First-principles data

Sc₃Hf₂TaIr₆ (space group Cmmm, orthorhombic) / DFT (r2SCAN) / mean atomic volume 16.8 A^3/atom